Computed values

[r²SCAN+U+rVV10] Al2MnO4 spinel (311) surface (remark: may be polar): surface formation energy = 1.99 J m-2
[r2SCAN] In4Rh2Sc5 (100) surface [Pbam, #55]: surface formation energy = 1.32 J m-2
[r2SCAN] MnNi14Al [P4/mmm], (201) surface: surface formation energy = 2.32 J m-2
[r2SCAN] Ni2Co2MgY (110) surface [Imm2, #44]: surface formation energy = 1.79 J m-2
[r2SCAN] Hf4Al3 [P6/mmm], (11-20) surface: surface formation energy = 2.08 J m-2
[LDA] G-phase Ni16Ti6Ge7 (110) surface, spin-paired calculation: surface formation energy = 2.18 J m-2
[r2SCAN] Zn16Si7CO32 (22-1) surface [Cm, #8]: surface formation energy = 0.88 J m-2
[r2SCAN] L21 AlHfPd2 (111) surface: surface formation energy = 1.73 J m-2
[PBEsol] AlTa3C (010) surface [Cmcm, #63]: surface formation energy = 2.65 J m-2
[r2SCAN] Ni12Mn3Sb (001) surface [P4/mmm, #123]: surface formation energy = 1.59 J m-2
[r2SCAN] Sn2Zr6O (100) surface [P4/mnc, #128]: surface formation energy = 1.60 J m-2
[r2SCAN] RuLaCa2O6 (111) surface [Pc, #7]: surface formation energy = 1.22 J m-2